| formula | symmetry | experiment | functional | net spin moment [μB per atom] |
|---|---|---|---|---|
| TiFeRh₂ intermetallic | P4/mmm | - | r²SCAN | 0.00 |
| Fe₂RhPt₃ intermetallic | Cmmm | - | r²SCAN | 1.42 |
| Mn₂Pt₉Al intermetallic | P4/mmm | - | r²SCAN | 0.76 |
| La₃Co₂Ge₃ (lanthanum cobalt germanide) | Cmcm | - | r²SCAN | 0.00 |
| Yb2Co12P7 | P-6 | - | r²SCAN | 0.36 |
| RbIn₂TiBr₆ (rubidium indium titanium bromide) | P-1 | - | r2SCAN+U+rVV10 | 0.10 |
| TaCo₄Cu intermetallic | F-43m | - | r²SCAN | 0.94 |
| alpha-Mo₃Eu₂O₁₂ | - | - | r²SCAN | 0.71 |
| MnRbI₂Br | I4cm | - | r2SCAN+U+rVV10 | 0.00 |
| Ba2GaAmSe5 | P-1 | - | r2SCAN+rVV10 | 0.67 |
| Bi₂NiMnO₆ (bismuth nickel manganese oxide) | R3 | Bi2NiMnO6 (C2): saturation moment per atom 0.4 μB (bulk) | r2SCAN+U | 0.50 |
| NbFe₂Pd₉ intermetallic | P4/mmm | - | r²SCAN | 0.00 |
| Mn₂NiIr intermetallic | I-4m2 | - | r²SCAN | 0.00 |
| Fr3Pb4F12 | Im-3m | - | r²SCAN | 0.00 |
| Cs2NaNiCl6 | P-3m1 | - | r2SCAN+U+rVV10 | 0.10 |
| La₈Mg₃Co₂ intermetallic | C2/m | - | r²SCAN | 0.00 |